Calculated properties

rev-vdW-DF2//r2SCAN+rVV10 predicts that CF2 adsorbed on 4H-SiC(0001), with one H on each top Si atom (coverage 1.02 per nm², intact) (remark: not checked against measurements; at best metastable, as a reacted form is lower in r2SCAN+rVV10) has an adsorbate binding energy Eb (more negative = stronger binding) of -0.10 eV.
HSE06-D3//r2SCAN+rVV10 gives HF/chlorinated rutile-TiO₂(110) (Cl_t 2.6 nm⁻², Cl_br 2.6 nm⁻²) (adsorbed as the whole molecule, 0.87 per square nanometre) (remark: not checked against measurements; depends on the slab's thickness) an adsorbate binding energy Eb (more negative = stronger binding) of -0.84 eV.
r2SCAN+rVV10 predicts that enol acetylacetone adsorbed on clean Mo(110) (adsorbed as the whole molecule, 0.89 per square nanometre) (remark: this method missed its lab check) has an adsorbate binding energy Eb (more negative = stronger binding) of -2.92 eV.
rev-vdW-DF2//r2SCAN+rVV10 gives benzene adsorbed on bare Cu2O(111) (adsorbed as the whole molecule, 0.81 per square nanometre) an adsorbate binding energy Eb (more negative = stronger binding) of -0.94 eV.
RPBE//rev-vdW-DF2 predicts that NO adsorbed on Rh(111) (remark: the same calculation in rev-vdW-DF2 missed its lab check) has an adsorption energy ΔE_ads (exothermic negative) of -2.01 eV and a formation energy referenced to gas-phase NH₃, H₂O and H₂ of 2.09 eV.
HSE06-D3//r2SCAN+rVV10 gives MoCl₅ on hydroxyl-covered monoclinic HfO₂ (1̄11) with μ1-OH, bridging OH and H₂O densities of 2.3, 2.3 and 2.3 nm⁻², respectively (adsorbed as the whole molecule, 0.76 per square nanometre) (remark: not checked against measurements; partly dissociated, with a bond stretched by over 18%; a bond of the surface opens) an adsorbate binding energy Eb (more negative = stronger binding) of -3.55 eV.
r2SCAN+rVV10//rev-vdW-DF2 predicts that AlClF₂ adsorbed on the (110) facet of Al₃Ti with Al as the terminating layer (remark: the same calculation in rev-vdW-DF2 missed its lab check) has an adsorption energy ΔE_ads (exothermic negative) of -2.42 eV and a formation energy taking Al(s), HCl(g), HF(g) and H₂(g) as the reference states of -6.00 eV.
optB88-vdW//rev-vdW-DF2 gives the HCN/Ru(101̄5) adsorption system (remark: the same calculation in rev-vdW-DF2 missed its lab check) an adsorption energy ΔE_ads (exothermic negative) of -2.50 eV and a formation energy referenced to gas-phase CH₄, NH₃ and H₂ of 0.59 eV.
r2SCAN+rVV10 predicts that HBr adsorbed on bare AlN(10-10) (coverage 1.08 per nm², intact) (remark: not checked against measurements; at best metastable, as a reacted form is lower in r2SCAN+rVV10) has an adsorbate binding energy Eb (more negative = stronger binding) of -0.76 eV.
optB88-vdW//rev-vdW-DF2 gives Si2Cl6 adsorbed on Ni/Si-terminated NiSi(111) precovered with 2.6 Si per nm² (1.16 nm² cell) (remark: the same calculation in rev-vdW-DF2 missed its lab check on clean surfaces) an adsorption energy ΔE_ads (exothermic negative) of -0.70 eV and an adsorption energy difference from the bare surface (positive if weaker) of 0.00 eV.
optB88-vdW//rev-vdW-DF2 gives MoOBr3 adsorbed on Si-terminated tetragonal MoSi2(112) (remark: the same calculation in rev-vdW-DF2 missed its lab check; some starts fell apart, so it may be short-lived) an adsorption energy ΔE_ads (exothermic negative) of -3.63 eV and a formation energy taking Mo(s), HBr(g), H₂O(g) and H₂(g) as the reference states of -4.66 eV.
rev-vdW-DF2//r2SCAN+rVV10 gives Mo(CO)₆ on CH₃-terminated Si(111), all top-layer Si dangling bonds capped by CH₃ (adsorbed as the whole molecule, 0.87 per square nanometre) (remark: not checked against measurements) an adsorbate binding energy Eb (more negative = stronger binding) of -0.28 eV.
HSE06-D3//r2SCAN+rVV10 gives ZnMe2 adsorbed on α-quartz SiO2(0001) with 9.7 geminal silanols per nm² (adsorbed as the whole molecule, 0.70 per square nanometre) (remark: the same calculation in r2SCAN+rVV10 missed its lab check) an adsorbate binding energy Eb (more negative = stronger binding) of -0.40 eV.
RPBE//rev-vdW-DF2 gives HCl adsorbed on Al-terminated RuAl(100) precovered with 20.5 O per nm² (cell cross-section 1.07 nm^2) (remark: the same calculation in rev-vdW-DF2 missed its lab check on clean surfaces; the surface itself rearranges; the layer has a lower arrangement that the search missed; may include a further rebuilding of the surface) an adsorption energy ΔE_ads (exothermic negative) of 0.01 eV and an adsorption energy difference from the bare surface (positive if weaker) of 0.06 eV.
RPBE-D3//r2SCAN+rVV10 gives fluorinated m-ZrO₂(1̄11) (18.0 F/nm²) with adsorbed SF₆ (adsorbed as the whole molecule, 0.75 per square nanometre) (remark: not checked against measurements; the surface is metastable, as it has a lower form) an adsorbate binding energy Eb (more negative = stronger binding) of -0.13 eV.
r2SCAN+rVV10 gives atomic F adsorbed on bare α-Al2O3(0001) (coverage 0.73 per nm²) (remark: not checked against measurements; the gap nearly closes, so it's sensitive to the cell and method) an adsorbate binding energy Eb (more negative = stronger binding) of -3.41 eV and an adsorption energy relative to ½ F₂ of -2.55 eV.
rev-vdW-DF2 predicts that the CH₃NHCHCH₂/Ni(111) adsorption system (remark: this method missed its lab check) has an adsorption energy ΔE_ads (exothermic negative) of -1.54 eV and a formation energy referenced to gas-phase CH₄, NH₃ and H₂ of 2.06 eV.
RPBE-D3//r2SCAN+rVV10 predicts that W(NtBu)2(NMe2)2 adsorbed on amorphous InGaZnO4 with 6.9 OH per nm² (adsorbed as the whole molecule, 0.43 per square nanometre) (remark: not checked against measurements; partly dissociated, with a bond stretched by over 18%; one small patch, and a learned potential made the glass; the surface is metastable, as it has a lower form; a bond of the surface opens) has an adsorbate binding energy Eb (more negative = stronger binding) of -2.03 eV.
optB88-vdW//rev-vdW-DF2 gives CH₃(ad) on Ir(111) precovered with the same species at an areal density of 7.8 nm⁻² (cell cross-section 1.03 nm^2) (remark: the same calculation in rev-vdW-DF2 missed its lab check on clean surfaces) an adsorption energy ΔE_ads (exothermic negative) of -1.06 eV and an adsorption energy difference from the bare surface (positive if weaker) of 1.13 eV.
HSE06-D3//r2SCAN+rVV10 predicts that SiCl4 adsorbed on fluorinated rutile SnO2(110), with 4.7 terminal F and 4.7 bridging F per nm² (coverage 0.78 per nm², intact) (remark: not checked against measurements; depends on the slab's thickness; at best metastable, as a reacted form is lower in r2SCAN+rVV10) has an adsorbate binding energy Eb (more negative = stronger binding) of -0.53 eV.
RPBE-D3//r2SCAN+rVV10 gives ethanethiol (EtSH) on the bare (110) facet of GaAs (adsorbed as the whole molecule, 0.74 per square nanometre) (remark: the same calculation in r2SCAN+rVV10 missed its lab check) an adsorbate binding energy Eb (more negative = stronger binding) of -0.88 eV.
rev-vdW-DF2 predicts that atomic I adsorbed on Si-terminated TaSi2(10-12) (remark: this method missed its lab check; the surface itself rearranges) has an adsorption energy ΔE_ads (exothermic negative) of -2.78 eV and a formation energy ΔEf with respect to gaseous HI and H₂ of -1.65 eV.
rev-vdW-DF2 predicts that H₂O₂ on the TiN(111) surface passivated by a complete layer of NH where the next N layer would be (adsorbed as the whole molecule, 1.08 per square nanometre) (remark: not checked against measurements; an idealized termination; at best metastable, as a reacted form is lower in r2SCAN+rVV10) has an adsorbate binding energy Eb (more negative = stronger binding) of -0.41 eV.
ωB97M-V//r2SCAN+rVV10 gives C₂H₄ adsorbed on a bare InP(110) slab (adsorbed as the whole molecule, 0.68 per square nanometre) (remark: the same calculation in r2SCAN+rVV10 missed its lab check) an adsorbate binding energy Eb (more negative = stronger binding) of -0.62 eV.
rev-vdW-DF2//r2SCAN+rVV10 predicts that Hf(NMe2)4 adsorbed on bare Ge(100), with buckled dimers (p(2×2)) (adsorbed as the whole molecule, 0.78 per square nanometre) (remark: the same calculation in r2SCAN+rVV10 missed its lab check) has an adsorbate binding energy Eb (more negative = stronger binding) of -2.23 eV.
r2SCAN+rVV10 predicts that HNMe2 adsorbed on bare GaN(10-10) (adsorbed as the whole molecule, 1.01 per square nanometre) (remark: not checked against measurements) has an adsorbate binding energy Eb (more negative = stronger binding) of -2.02 eV.
HSE06-D3//r2SCAN+rVV10 gives the F₂/β-Si₃N₄(0001) adsorption system with site densities of 6.0 per nm² for OH and 6.0 per nm² for NH (adsorbed as the whole molecule, 0.67 per square nanometre) (remark: not checked against measurements; the surface is metastable, as it has a lower form; at best metastable, as a reacted form is lower in r2SCAN+rVV10) an adsorbate binding energy Eb (more negative = stronger binding) of -0.04 eV.
r2SCAN+rVV10 gives SiMe3(OEt) adsorbed on bare β-Mo2N(001) (coverage 0.69 per nm², intact) (remark: this method missed its lab check; the surface is metastable, as it has a lower form) an adsorbate binding energy Eb (more negative = stronger binding) of -1.35 eV.
rev-vdW-DF2 predicts that the CH₂CO/Pt(111) adsorption system (remark: this method missed its lab check) has an adsorption energy ΔE_ads (exothermic negative) of -1.85 eV and a formation energy referenced to gas-phase CH₄, H₂O and H₂ of 2.01 eV.
rev-vdW-DF2//r2SCAN+rVV10 gives HfCp(NMe2)3 adsorbed on fluorinated wurtzite ZnO(10-10), with 11.9 F per nm² (adsorbed as the whole molecule, 0.50 per square nanometre) (remark: not checked against measurements; the surface is metastable, as it has a lower form; a bond of the surface opens) an adsorbate binding energy Eb (more negative = stronger binding) of -2.17 eV.
rev-vdW-DF2 gives WOCl₄ adsorbed on a bare NiAl(110) slab (adsorbed as the whole molecule, 1.08 per square nanometre) (remark: the same calculation in r2SCAN+rVV10 missed its lab check; partly dissociated, with a bond stretched by over 18%) an adsorbate binding energy Eb (more negative = stronger binding) of -2.28 eV.
optB88-vdW//rev-vdW-DF2 predicts that NbF3 adsorbed on Si-terminated NbSi2(10-12) (remark: the same calculation in rev-vdW-DF2 missed its lab check; the surface itself rearranges; some starts fell apart, so it may be short-lived) has an adsorption energy ΔE_ads (exothermic negative) of -3.42 eV and a formation energy relative to Nb(s), HF(g) and H₂(g) of -4.10 eV.